Se₆Ti₃V (space group R3̄, #148) by DFT-r2SCAN -> r2SCAN saturation magnetization μ_0M_s 0.06 T
Ba₂CoO₆Re (space group Fm3̄m, #225) by r2SCAN+U -> shear modulus μ 63 GPa, tensile modulus 165 GPa
AlNi₂Ta (3 3 1) (space group Fm3̄m, #225), non-spin-polarized by DFT-r2SCAN -> surface energy per unit area 2.34 J/m^2
CaIrO3-type Al₂O₃ (space group Cmcm, #63) by DFT-r2SCAN -> theoretical density 4.14 g/cc, energy above the lowest-energy combination of other phases 294 meV/atom, cohesion energy 6.16 eV atom⁻¹ [measured: Al2O3 (corundum, R-3c): density = 3.98 g/cm³, cohesive energy = 731 kcal/mol]
AuSiP (space group R3m) by AFQMC on cohesion (with the RPA's size correction) -> AFQMC cohesive energy 4.16 eV atom⁻¹, relative correlation contribution to the cohesive energy 49.3 %
Heusler InPt₂Sc by r2SCAN+rVV10 -> cell volume per atom 17.3 Å³/atom
Li₈NNaSe₃ (space group Pm3̄m, #221) by DFT-r2SCAN -> bulk elastic modulus 43 GPa
CrIn₂S₄ (space group Imma, #74), element: Cr by r2SCAN+U (U by linear response) -> band gap calculated with r2SCAN+U using its own U and without V 0.92 eV
Al₃Ca₂FeSc₂ (space group P4/mmm, #123) by DFT-r2SCAN -> largest atomic magnetic moment 3.09 μ_B, Js 0.16 T, Fermi-level spin polarization magnitude 7 %, magnetic energy difference ΔE = E_other − EFM (lowest-energy other order) 5 meV per magnetic atom
CdF₆K₂Zn (space group P4/mmm, #123) by AFQMC on cohesion (with the RPA's size correction) -> AFQMC cohesive energy 3.665 eV atom⁻¹, relative correlation contribution to the cohesive energy 28 %
AgAlSe₄Sn (space group I4̄, #82) by DFT-HSE06 -> calculated minimum direct band gap 2.09 eV
KPaO3 (space group Pm-3m), compare: elements by RPBE -> GGA-RPBE atomic volume 17.19 Å³/atom, RPBE formation energy -2.999 eV atom⁻¹
AgAl₃Sc₄ (space group Pmmm, #47) by the RPA on the bulk modulus (on r2SCAN's orbitals) -> B0 (RPA) 81.4 GPa
Fe14GaGe (space group Cmmm) by DFT-r2SCAN -> magnetization M 2.27 μB/atom
CrV₅ (space group Cmmm, #65) by PBEsol+DMFT at 600 K with a fixed double counting, paramagnetic -> DMFT bandgap Eg in the PM phase 0.0 eV, mass enhancement m*/m from DFT+DMFT 1.29, DMFT Sommerfeld coefficient per mole of formula units 28.1 mJ/(mol K²), largest instantaneous local magnetic moment along one axis from DMFT 1.99 μ_B, largest long-time local moment (z component, paramagnetic DMFT) 0.30 μ_B
Fe₄ScSi₂ (space group Pnnm, #58) by DFT-r2SCAN -> cell volume per atom 13.2 Å³/atom